Relaxed structures from a DFT study of these cases:
- H in place of one Ni atom 1.4 Å below the Al-terminated NiAl(100) surface; H sits at the side of the vacancy
- H in place of one Ni atom 4.3 Å below the Al-terminated NiAl(100) surface; H sits at the side of the vacancy

They can include metastable forms, forms that only their symmetry keeps from distorting, and reference structures, such as a clean host or a free molecule. Many lattices were held, and may come from another functional. Learned potentials proposed many of the starting structures, and made any amorphous part.

A slab (40 Al, 1 H and 31 Ni atoms), relaxed in rev-vdW-DF2 with the first 24 atoms held:
72
Lattice="8.1419 0 0 0 8.1419 0 0 0 25" pbc="T T F"
Al 2.035 0 5.5
Al 6.106 0 5.5
Al 0 2.035 5.5
Al 4.071 2.035 5.5
Al 2.035 4.071 5.5
Al 6.106 4.071 5.5
Al 0 6.106 5.5
Al 4.071 6.106 5.5
Ni 0 0 6.939
Ni 4.071 0 6.939
Ni 2.035 2.035 6.939
Ni 6.106 2.035 6.939
Ni 0 4.071 6.939
Ni 4.071 4.071 6.939
Ni 2.035 6.106 6.939
Ni 6.106 6.106 6.939
Al 2.035 0 8.379
Al 6.106 0 8.379
Al 0 2.035 8.379
Al 4.071 2.035 8.379
Al 2.035 4.071 8.379
Al 6.106 4.071 8.379
Al 0 6.106 8.379
Al 4.071 6.106 8.379
Ni 0 0 9.825
Ni 4.071 0 9.845
Ni 2.035 2.035 9.837
Ni 6.106 2.035 9.837
Ni 0 4.071 9.846
Ni 4.071 4.071 9.825
Ni 2.035 6.106 9.837
Ni 6.106 6.107 9.837
Al 2.035 0 11.258
Al 6.106 0 11.258
Al 0 2.034 11.253
Al 4.07 2.036 11.258
Al 2.037 4.071 11.253
Al 6.104 4.071 11.253
Al 0 6.108 11.253
Al 4.07 6.106 11.258
Ni 0 0 12.649
Ni 4.071 4.071 12.649
Ni 4.071 0 12.666
Ni 2.028 2.043 12.69
Ni 6.114 2.043 12.69
Ni 0 4.071 12.71
Ni 2.027 6.099 12.69
Ni 6.113 6.099 12.69
Al 2.022 0 14.12
Al 6.119 0 14.12
Al -0.001 1.987 14.139
Al 4.071 2.048 14.12
Al 2.085 4.071 14.139
Al 6.057 4.071 14.139
Al 4.071 6.094 14.12
Al -0.001 6.156 14.14
H 0 4.072 14.264
Ni 4.07 0 15.53
Ni 2.053 2.018 15.601
Ni 6.088 2.018 15.602
Ni 2.053 6.124 15.602
Ni 6.088 6.124 15.602
Ni 8.14 0 15.765
Ni 4.071 4.071 15.765
Al 0 2.154 16.897
Al 1.918 4.071 16.898
Al 6.224 4.071 16.898
Al 0 5.989 16.898
Al 2.072 0 16.997
Al 6.066 0 16.998
Al 4.07 1.997 16.997
Al 4.07 6.145 16.997

A slab (40 Al, 1 H and 31 Ni atoms), relaxed in rev-vdW-DF2 with the first 24 atoms held:
72
Lattice="8.1419 0 0 0 8.1419 0 0 0 25" pbc="T T F"
Al 2.035 0 5.5
Al 6.106 0 5.5
Al 0 2.035 5.5
Al 4.071 2.035 5.5
Al 2.035 4.071 5.5
Al 6.106 4.071 5.5
Al 0 6.106 5.5
Al 4.071 6.106 5.5
Ni 0 0 6.939
Ni 4.071 0 6.939
Ni 2.035 2.035 6.939
Ni 6.106 2.035 6.939
Ni 0 4.071 6.939
Ni 4.071 4.071 6.939
Ni 2.035 6.106 6.939
Ni 6.106 6.106 6.939
Al 2.035 0 8.379
Al 6.106 0 8.379
Al 0 2.035 8.379
Al 4.071 2.035 8.379
Al 2.035 4.071 8.379
Al 6.106 4.071 8.379
Al 0 6.106 8.379
Al 4.071 6.106 8.379
Ni 8.14 0.003 9.826
Ni 2.042 2.028 9.837
Ni 6.109 2.038 9.83
Ni 0.004 4.075 9.838
Ni 4.073 4.069 9.826
Ni 2.032 6.103 9.838
Ni 6.099 6.113 9.837
Ni 4.068 8.139 9.849
Al 0.007 2.037 11.247
Al 2.047 4.063 11.25
Al 6.108 4.078 11.248
Al 8.133 6.118 11.25
Al 6.104 0.009 11.262
Al 4.08 2.033 11.262
Al 4.058 6.101 11.264
Al 2.03 8.129 11.264
Ni 8.135 0.017 12.667
Ni 2.037 2.025 12.681
Ni 6.137 2.066 12.68
Ni 0.013 4.084 12.662
Ni 4.088 4.064 12.667
Ni 1.996 6.067 12.704
Ni 6.096 6.108 12.681
Ni 4.061 8.132 12.676
Al 6.115 0.031 14.119
Al 4.103 2.044 14.119
Al 0.017 2.058 14.134
Al 2.058 4.022 14.13
Al 6.129 4.088 14.134
Al 4.047 6.081 14.126
Al 8.093 6.129 14.13
Al 2.01 8.118 14.126
Ni 4.066 8.137 15.532
Ni 2.102 1.99 15.599
Ni 6.14 2.068 15.625
H 0.859 4.929 15.643
Ni 1.968 6.04 15.603
Ni 6.061 6.172 15.599
Ni 8.12 0.035 15.712
Ni 4.107 4.049 15.712
Al 0.058 2.192 16.89
Al 6.264 4.128 16.89
Al 6.054 0.041 17
Al 4.113 1.984 17
Al 2.041 4.015 17.029
Al 4.036 6.125 16.979
Al 8.085 6.111 17.03
Al 2.054 8.108 16.979

A slab (40 Al, 1 H and 31 Ni atoms), relaxed in rev-vdW-DF2 with the first 24 atoms held:
72
Lattice="8.1419 0 0 0 8.1419 0 0 0 25" pbc="T T F"
Al 2.035 0 5.5
Al 6.106 0 5.5
Al 0 2.035 5.5
Al 4.071 2.035 5.5
Al 2.035 4.071 5.5
Al 6.106 4.071 5.5
Al 0 6.106 5.5
Al 4.071 6.106 5.5
Ni 0 0 6.939
Ni 4.071 0 6.939
Ni 2.035 2.035 6.939
Ni 6.106 2.035 6.939
Ni 0 4.071 6.939
Ni 4.071 4.071 6.939
Ni 2.035 6.106 6.939
Ni 6.106 6.106 6.939
Al 2.035 0 8.379
Al 6.106 0 8.379
Al 0 2.035 8.379
Al 4.071 2.035 8.379
Al 2.035 4.071 8.379
Al 6.106 4.071 8.379
Al 0 6.106 8.379
Al 4.071 6.106 8.379
Ni 0 0.003 9.823
Ni 2.034 2.033 9.83
Ni 6.108 2.033 9.83
Ni 0 4.067 9.835
Ni 4.071 4.067 9.827
Ni 2.032 6.109 9.841
Ni 6.11 6.109 9.841
Ni 4.071 0.005 9.851
Al 2.028 0.006 11.267
Al 6.114 0.006 11.267
Al 0 2.028 11.259
Al 4.071 2.039 11.267
Al 2.037 4.065 11.252
Al 6.105 4.065 11.252
Al 0 6.112 11.256
Al 4.071 6.104 11.258
Ni 0 0.013 12.704
Ni 4.071 0.012 12.661
Ni 2.009 2.05 12.71
Ni 6.133 2.051 12.71
Ni 0 4.056 12.678
Ni 4.071 4.062 12.666
Ni 2.018 6.093 12.672
Ni 6.124 6.093 12.672
Al 2.022 0.007 14.117
Al 6.12 0.008 14.117
Al 4.071 2.049 14.135
Al 2.034 4.067 14.128
Al 6.108 4.068 14.127
Al 0 6.087 14.14
Al 4.071 6.091 14.093
Al 0 2.069 14.216
Ni 4.071 8.123 15.515
Ni 2.061 6.12 15.564
Ni 6.082 6.121 15.564
Ni 0 0.003 15.707
Ni 2.019 2.005 15.688
Ni 6.123 2.006 15.688
Ni 4.072 4.083 15.689
Al 6.245 4.087 16.85
Al 1.898 4.086 16.85
Al 0.001 6.005 16.898
Al 4.071 2.013 16.969
Al 4.071 6.118 16.983
Al 2.081 8.096 16.973
Al 6.061 8.096 16.973
Al 0 2.028 17.164
H 8.139 1.962 18.774

A slab (40 Al, 1 H and 31 Ni atoms), relaxed in rev-vdW-DF2 with the first 24 atoms held:
72
Lattice="8.1419 0 0 0 8.1419 0 0 0 25" pbc="T T F"
Al 2.035 0 5.5
Al 6.106 0 5.5
Al 0 2.035 5.5
Al 4.071 2.035 5.5
Al 2.035 4.071 5.5
Al 6.106 4.071 5.5
Al 0 6.106 5.5
Al 4.071 6.106 5.5
Ni 0 0 6.939
Ni 4.071 0 6.939
Ni 2.035 2.035 6.939
Ni 6.106 2.035 6.939
Ni 0 4.071 6.939
Ni 4.071 4.071 6.939
Ni 2.035 6.106 6.939
Ni 6.106 6.106 6.939
Al 2.035 0 8.379
Al 6.106 0 8.379
Al 0 2.035 8.379
Al 4.071 2.035 8.379
Al 2.035 4.071 8.379
Al 6.106 4.071 8.379
Al 0 6.106 8.379
Al 4.071 6.106 8.379
Ni 4.071 0 9.832
Ni 2.022 2.023 9.846
Ni 6.119 2.023 9.846
Ni 0 4.071 9.832
Ni 4.071 4.071 9.813
Ni 2.022 6.12 9.846
Ni 6.119 6.12 9.846
Ni 0 0 9.852
Al 4.071 2.043 11.235
Al 2.042 4.071 11.235
Al 6.1 4.071 11.235
Al 4.071 6.1 11.235
Al 2.051 0 11.28
Al 6.091 0 11.28
Al 0 2.052 11.28
Al 0 6.091 11.28
H 0 0.001 11.419
Ni 4.071 0 12.678
Ni 2.057 2.058 12.664
Ni 6.085 2.058 12.664
Ni 0 4.072 12.678
Ni 4.071 4.071 12.658
Ni 2.057 6.085 12.664
Ni 6.084 6.085 12.664
Al 1.987 0.001 14.071
Al 6.154 0.001 14.071
Al 0 1.988 14.071
Al 4.071 2.047 14.122
Al 2.047 4.072 14.122
Al 6.095 4.072 14.122
Al 4.07 6.095 14.122
Al 0 6.156 14.071
Ni 4.071 0 15.54
Ni 0 4.072 15.54
Ni 2.022 2.023 15.573
Ni 6.12 2.023 15.572
Ni 2.021 6.121 15.572
Ni 6.12 6.121 15.572
Ni 0 0.001 15.657
Ni 4.07 4.071 15.662
Al 2.067 0.001 16.944
Al 6.075 0.001 16.944
Al 0 2.068 16.944
Al -0.001 6.076 16.944
Al 4.071 2.02 16.956
Al 2.019 4.073 16.956
Al 6.122 4.072 16.956
Al 4.071 6.122 16.956

A slab (40 Al, 1 H and 31 Ni atoms), relaxed in rev-vdW-DF2 with the first 24 atoms held:
72
Lattice="8.1419 0 0 0 8.1419 0 0 0 25" pbc="T T F"
Al 2.035 0 5.5
Al 6.106 0 5.5
Al 0 2.035 5.5
Al 4.071 2.035 5.5
Al 2.035 4.071 5.5
Al 6.106 4.071 5.5
Al 0 6.106 5.5
Al 4.071 6.106 5.5
Ni 0 0 6.939
Ni 4.071 0 6.939
Ni 2.035 2.035 6.939
Ni 6.106 2.035 6.939
Ni 0 4.071 6.939
Ni 4.071 4.071 6.939
Ni 2.035 6.106 6.939
Ni 6.106 6.106 6.939
Al 2.035 0 8.379
Al 6.106 0 8.379
Al 0 2.035 8.379
Al 4.071 2.035 8.379
Al 2.035 4.071 8.379
Al 6.106 4.071 8.379
Al 0 6.106 8.379
Al 4.071 6.106 8.379
Ni 0 0 9.811
Ni 4.071 0 9.843
Ni 2.018 2.018 9.846
Ni 6.124 2.018 9.846
Ni 0 4.071 9.843
Ni 4.071 4.071 9.806
Ni 2.018 6.124 9.845
Ni 6.124 6.124 9.845
Al 4.071 2.038 11.23
Al 2.038 4.071 11.23
Al 6.104 4.071 11.23
Al 4.071 6.104 11.23
Al 1.989 0 11.288
Al 6.154 0 11.288
Al 0 1.989 11.288
Al 0 6.153 11.288
Ni 4.071 0 12.641
Ni 0 4.071 12.641
Ni 2.068 2.068 12.672
Ni 6.074 2.068 12.672
Ni 4.071 4.071 12.652
Ni 2.068 6.074 12.673
Ni 6.073 6.073 12.673
H 0 0 13.908
Al 2.064 0 14.079
Al 6.078 0 14.079
Al 0 2.064 14.079
Al 4.071 2.052 14.133
Al 2.053 4.071 14.133
Al 6.089 4.071 14.133
Al 0 6.078 14.079
Al 4.071 6.088 14.133
Ni 0.001 0.001 15.488
Ni 2.015 2.015 15.58
Ni 6.128 2.014 15.58
Ni -0.001 4.072 15.604
Ni 2.014 6.128 15.579
Ni 6.127 6.127 15.58
Ni 4.072 8.141 15.604
Ni 4.07 4.07 15.714
Al 2.014 0 16.972
Al 6.13 0 16.973
Al 0 2.014 16.972
Al 4.071 2.007 16.959
Al 2.007 4.072 16.959
Al 6.133 4.07 16.959
Al 0 6.13 16.973
Al 4.071 6.133 16.959
